First-principles data

Calculations on the (001) surface of SnGeO4 (space group P21/c) (9.8 Å film) with PBE+D3(BJ) (remark: doubtful: it includes the strain energy of another functional's geometry) yield a γ_surf of 1.6 J/m².